GeNF (R-3m) by r2SCAN+rVV10 → net magnetization 0.0 μB/atom
KSiHS (P21/m) by r2SCAN+rVV10, averaged at 300 K → average hole effective mass 0.72 m_0